With r2SCAN+U+rVV10, we obtain for orthorhombic MoTiF8 [No. 65] an average volume per atom of 12.1 Å3/atom.
Calculations on orthorhombic HgNdCsPo3 [No. 63] with hybrid DFT (HSE06) (remark: 4f levels left out) yield a calculated energy band gap of 0.95 eV.